{"formula": "amorphous oxide of In and Ga in the atomic ratio 2:1", "case": "In atom (bonded to 7 O at 2.12 to 2.52 Å), defect-free, quenched sample 4", "xc": "HSE06 on r²SCAN geometries", "remark": "such values missed their lab check, which had only other elements; a learned potential made the glass", "¹¹⁵In quadrupolar coupling constant C_Q [MHz]": 297}
{"formula": "amorphous oxide of In and Ga in the atomic ratio 1:2", "case": "In atom (bonded to 5 O; 3.80 Å from the defect) at an O vacancy (charge +2; the missing O was bonded to 2 In and 2 Ga; nearest metals Ga at 2.3 Å, In at 2.4 Å, Ga at 2.4 Å, In at 2.4 Å and Ga at 3.3 Å)", "xc": "HSE06 on r²SCAN geometries", "remark": "such values missed their lab check, which had only other elements; a learned potential made the glass", "¹¹⁵In quadrupolar coupling constant C_Q [MHz]": -82}